{"compound": "tetragonal Rh3Mn2Mg", "space_group": "P4/mmm, #123", "method": "r2SCAN+rVV10", "density of states within about 0.2 eV of the Fermi level [states/eV per atom]": 0.900, "spin polarisation near the Fermi level [%]": 61.88, "largest spin moment on one atom [μB]": 3.768}
{"compound": "(11-20) trigonal MgRbSbBr6 surface", "space_group": "P312, #149", "system": "t_film = 7.1 Å", "method": "HSEsol", "electron affinity [eV]": 3.44}